Calculated properties

At the DFT-PBEsol level, Cu2 Sr1 Te2 [I4/mmm] (uniaxially strained by -2.4% along [100]) (remark: doubtful: the gap is so narrow that the bands may be crossed or inverted) shows a computed smallest direct gap of 0.071 eV.
According to hybrid DFT (HSE06), LiGaSeS [I212121] (-1.5% biaxial strain in the (001) plane) has a computed smallest direct gap of 3.703 eV, an energy relative to the unstrained cell of 1.446 meV/atom and a mean in-plane stress, positive in tension of -0.726 GPa.